First-principles data

Formula; Symmetry; Method; Result
Na2MgSnSe4; P4/nbm; r2SCAN+rVV10; "density 4.30 g/cm³; energy above competing phases 53 meV/atom; cohesive energy 3.33 eV/atom"
PbGa3Te4; C2/m; r2SCAN+rVV10; "density 5.96 g/cm³; energy above competing phases 37 meV/atom; cohesive energy 3.17 eV/atom"
TiW2Al; Fm-3m; DFT-PBEsol; "density 12.05 g/cm³; energy above competing phases 442 meV/atom; states at Fermi level 1.61 per eV per atom"
tetragonal TlTi5O4Te2; P4/mmm, no. 123; DFT (r2SCAN); "density 6.16 g/cm³; energy above competing phases 34 meV/atom; cohesive energy 5.51 eV/atom; states at Fermi level 0.52 per eV per atom"